First-principles data

According to r²SCAN, TaAlBa$_2$O$_6$ (Fm-3m) has a theoretical density of 7.58 g/cm3, a formation energy ΔE$_{cp}$ relative to the most competing phases of 0 meV/atom and a cohesive energy of 6.57 eV atom⁻¹.
At the r²SCAN level, Li$_2$Ge$_4$O$_9$ (Pca2$_1$) shows a total magnetic moment per atom of 0.00 μB per atom.
According to r2SCAN, from the Fermi surface, Nb$_3$As (I-4) has an average plasma frequency ω$_p$ of 1.75 eV.
According to r2SCAN+rVV10, Lu2CBr2 (R-3m) has an electron effective mass averaged in the layer plane of 0.34 m_0.